* trigonal YNbN$_2$ in P3m1, P3m1-ordered, unlike-pair fraction 25%: PBEsol cell volume per atom 12.0 Å³/atom
* monoclinic Nb$_4$Ru$_5$Ag in C2/m: LDA (VWN) calculated band-gap energy 0.00 eV